{"compound": "ScGaN2", "space_group": "C2/m", "system": "+2% biaxial strain in the (001) plane", "method": "PBE", "lattice constant a [Å]": 10.52, "unit-cell parameter b [Å]": 3.178, "cell length c [Å]": 5.323, "density [g/cm³]": 5.410, "average distance from each atom to its closest neighbor [Å]": 2.145, "shortest Sc–X distance (X in the first shell) [Å]": 2.145}
{"compound": "InSb", "system": "+2.4% uniaxial strain along [111]", "method": "PBE", "lattice constant a [Å]": 6.668, "density [g/cm³]": 5.302, "average distance from each atom to its closest neighbor [Å]": 2.880, "shortest Sb–X distance (X in the first shell) [Å]": 2.880, "longest center-to-vertex distance in the Sb coordination polyhedron [Å]": 2.911, "avg. transverse strain εT [%]": -0.481, "experimental value": "unstrained InSb (cubic, F-43m): density 5.775 g/cm³ (300 K); unstrained InSb (zincblende, F-43m): a = 6.479 Å"}
{"compound": "trigonal Sr3GeSe", "space_group": "P3m1, no. 156", "method": "PBE", "lattice constant a [Å]": 4.990, "cell length c [Å]": 8.379, "density [g/cm³]": 3.808, "average distance from each atom to its closest neighbor [Å]": 3.127}
{"compound": "orthorhombic NbWCN", "space_group": "Pmma, no. 51", "system": "-3% biaxial strain in the (001) plane", "method": "r2SCAN", "lattice constant a [Å]": 5.381, "unit-cell parameter b [Å]": 2.872, "cell length c [Å]": 5.221, "density [g/cm³]": 12.46, "average distance from each atom to its closest neighbor [Å]": 2.151, "shortest W–X distance (X in the first shell) [Å]": 2.140}
{"compound": "monoclinic SiO2", "space_group": "C2, no. 5", "system": "-1% uniaxial strain along [010]", "method": "PBEsol", "lattice constant a [Å]": 7.663, "unit-cell parameter b [Å]": 11.87, "cell length c [Å]": 4.941, "density [g/cm³]": 1.942, "average distance from each atom to its closest neighbor [Å]": 1.621, "shortest O–X distance (X in the first shell) [Å]": 1.611, "experimental value": "unstrained SiO2 (phase not stated): density 2.65 g/cm³ (crystalline)"}
{"compound": "tetragonal MgGeSn4O6", "space_group": "P4mm, no. 99", "system": "at 6 GPa", "method": "rev-vdW-DF2", "lattice constant a [Å]": 3.797, "cell length c [Å]": 12.27, "density [g/cm³]": 6.269, "average distance from each atom to its closest neighbor [Å]": 2.125, "shortest O–X distance (X in the first shell) [Å]": 1.960, "longest center-to-vertex distance in the O coordination polyhedron [Å]": 2.238}
{"compound": "orthorhombic BaSrCoNiO5", "space_group": "Pmmm, no. 47", "system": "at 8 GPa", "method": "PBE", "lattice constant a [Å]": 3.698, "unit-cell parameter b [Å]": 5.456, "cell length c [Å]": 5.489, "density [g/cm³]": 6.336, "average distance from each atom to its closest neighbor [Å]": 2.033, "shortest Ba–X distance (X in the first shell) [Å]": 2.715}
{"compound": "tetragonal Mg7MnAs4", "space_group": "P-42m, no. 111", "system": "at 1 GPa", "method": "PBE", "lattice constant a [Å]": 6.207, "cell length c [Å]": 7.036, "density [g/cm³]": 3.214, "average distance from each atom to its closest neighbor [Å]": 2.625}
{"compound": "Mg2PbSbBr3", "space_group": "P4/mmm", "system": "at 2 GPa", "method": "LDA", "lattice constant a [Å]": 5.696, "cell length c [Å]": 5.841, "density [g/cm³]": 5.409, "average distance from each atom to its closest neighbor [Å]": 2.848, "shortest Mg–X distance (X in the first shell) [Å]": 2.848, "longest center-to-vertex distance in the Mg coordination polyhedron [Å]": 2.921}
{"compound": "trigonal InGaAlN3", "space_group": "P3m1, no. 156", "system": "at 3 GPa", "method": "PBE", "lattice constant a [Å]": 3.276, "cell length c [Å]": 16.14, "density [g/cm³]": 5.613, "average distance from each atom to its closest neighbor [Å]": 1.954, "shortest In–X distance (X in the first shell) [Å]": 2.085, "longest center-to-vertex distance in the In coordination polyhedron [Å]": 2.188}
{"compound": "Hf2Zr3O10", "space_group": "I4/mmm", "system": "+2% biaxial strain in the (001) plane", "method": "PBEsol", "lattice constant a [Å]": 3.641, "cell length c [Å]": 25.06, "density [g/cm³]": 7.903, "average distance from each atom to its closest neighbor [Å]": 2.207, "shortest Hf–X distance (X in the first shell) [Å]": 2.203, "longest center-to-vertex distance in the Hf coordination polyhedron [Å]": 2.203}
{"compound": "tetragonal Sr2HfTiO6", "space_group": "I4/m, no. 87", "system": "+0.75% biaxial strain in the (001) plane", "method": "PBE", "lattice constant a [Å]": 5.712, "cell length c [Å]": 8.085, "density [g/cm³]": 6.266, "average distance from each atom to its closest neighbor [Å]": 2.128, "shortest Ti–X distance (X in the first shell) [Å]": 1.971, "longest center-to-vertex distance in the Ti coordination polyhedron [Å]": 1.995}
{"compound": "PdAu3Sn2", "space_group": "C2/m", "system": "-0.75% biaxial strain in the (001) plane", "method": "PBE", "lattice constant a [Å]": 14.21, "unit-cell parameter b [Å]": 3.443, "cell length c [Å]": 10.38, "density [g/cm³]": 12.39, "average distance from each atom to its closest neighbor [Å]": 2.764, "shortest Pd–X distance (X in the first shell) [Å]": 2.784}
{"compound": "monoclinic Sn4S5SeTe2", "space_group": "Cm, no. 8", "method": "PBEsol", "lattice constant a [Å]": 13.23, "unit-cell parameter b [Å]": 7.330, "cell length c [Å]": 7.819, "density [g/cm³]": 5.215, "average distance from each atom to its closest neighbor [Å]": 2.644, "lattice angle β of the conventional cell [degrees]": 125.5}
{"compound": "HfSeTe", "system": "two-dimensional structure", "method": "PBEsol", "lattice constant a [Å]": 3.794, "average distance from each atom to its closest neighbor [Å]": 2.723, "thickness d from the bottommost to the topmost atom [Å]": 3.347}
{"compound": "hexagonal CsK2", "space_group": "P6_3/mmc, no. 194", "method": "LDA", "lattice constant a [Å]": 8.468, "cell length c [Å]": 14.26, "density [g/cm³]": 1.583, "average distance from each atom to its closest neighbor [Å]": 4.463, "shortest Cs–X distance (X in the first shell) [Å]": 4.971, "longest center-to-vertex distance in the Cs coordination polyhedron [Å]": 5.334}